Simulation summary

[DFT-PBEsol] SrRuPb2O6 (space group P21/c), (001) surface, 12.4 Å film: mean nearest-neighbor separation = 2.050 angstrom, film thickness (nucleus to nucleus) = 11.68 angstrom, shortest interatomic contact = 1.827 angstrom
[DFT-PBEsol] Al2Cu4HfSr (space group #187): density of states within about 0.4 eV of the Fermi energy = 0.469 states/eV per atom
[DFT-PBEsol] Ir5Co4 (space group I4/mmm), neutral C interstitial, 27-atom cell (remark: not the ground state): density of states within about 0.4 eV of the Fermi energy = 1.325 states/eV per atom, spin polarization P close to the Fermi level = 3.44 %, net μ_spin per cell = 11.77 μ_B, maximum atom-resolved spin moment = 1.231 μ_B
[PBEsol+D3(BJ)] Bi2S3 (space group R-3c), (0001) surface, 6.2 Å film: VBM depth below vacuum = 5.0 eV
[SG4] V2Ta3N5 (space group #187): density of states within about 0.4 eV of the Fermi energy = 0.133 states/eV per atom
[DFT-PBEsol] GaCa4Sb (space group #123), neutral V(Ca) defect, 24-atom cell, from the pure elements: ΔE_f = 1.7 eV
[DFT-PBEsol] FrK2H3 (space group P-3m1): elastic tensor component C13 = 7.32 GPa, elastic tensor component C33 = 23.73 GPa, elastic tensor component C44 = 11.16 GPa, ν_H = 0.203, longitudinal acoustic velocity (polycrystalline average) = 2.761 km s⁻¹, transverse elastic wave velocity in the polycrystal = 1.685 km s⁻¹
[MS0] hafnium molybdate (space group #164), two-dimensional crystal, 1 layer: m_e* = 0.70 m_0
[DFT-PBEsol] In5AuPd6 (space group #71): formation energy from the elements = -0.5 eV per atom
[r2SCAN+D3(BJ)] Zr2HfS3Te3 (space group #1), two-dimensional crystal, 2 layers (remark: doubtful: the gap is so narrow that the bands may be crossed or inverted): calculated minimum direct energy gap = 0.351 eV
[DFT-PBEsol] Ga2InLa4 (space group #166), (10-11) surface plane, 4.5 Å film: vacuum work function = 2.5 eV
[DFT-HSE06] Al2ScYN4 (space group #10), neutral V(Y) defect, 32-atom cell (remark: doubtful: the moment doesn't fit the electron count, so bands are partly filled on this k-mesh): calculated largest E_g near the Fermi energy = 1.462 eV, calculated energy gap between occupied and unoccupied states = 0.000 eV, net μ_spin per cell = 2.5 μ_B, maximum atom-resolved spin moment = 0.333 μ_B
[LDA+U] AmCl3 (space group P63/m), (0001) surface, 6.2 Å film: specific surface energy = 0.6 J/m2
[DFT (LDA)] BiBa2 (space group #139), (100) surface plane, 10.4 Å film (remark: doubtful: it includes the strain energy of another functional's geometry): specific surface energy = 0.6 J/m2
[HSE03] CuAuBa2 (space group #38), (010) surface plane, 11.3 Å film (remark: doubtful): density of states within about 0.2 eV of the Fermi energy = 0.758 states/eV per atom
[DFT (LDA)] MgCaF4 (space group #15), (110) surface plane, 9.6 Å film: E_vac − E_CBM = 1.5 eV
[DFT-PBEsol] Ta3Nb2VC6 (space group P3m1), Ti substituting for Ta (site 2 of 3), 1 in 12: substitution energy E_sub = -0.9 eV
[DFT-r2SCAN] Ta3Mo (space group Immm), (010) surface, 6.9 Å film: specific surface energy = 2.8 J/m2
[DFT-HSE06] Pt2Rh (space group #141), (001) surface plane, 11.6 Å film: calculated band-gap energy = 0.0 eV
[DFT-HSE06] SrHOBr (space group P63mc), (11-20) surface, 10.4 Å film: calculated minimum direct energy gap = 5.473 eV
[DFT-PBEsol] CrB-type tantalum monoboride, (100) surface plane, 6.5 Å film: density of states within about 0.2 eV of the Fermi energy = 0.696 states/eV per atom
[mBEEF] ScTi2Ru3 (space group P4/mmm), (110) surface, 8.7 Å film (remark: doubtful: it includes the strain energy of another functional's geometry): specific surface energy = 2.5 J/m2
[N12] In6P2AsSb3 (space group #6), neutral Sb(In) defect (site 1 of 6), 24-atom cell, from the pure elements (remark: doubtful: it includes the strain energy of another functional's geometry): ΔE_f = 1.1 eV
[DFT-r2SCAN] PtCoW (space group #44), (110) surface plane, 10.9 Å film: specific surface energy = 2.5 J/m2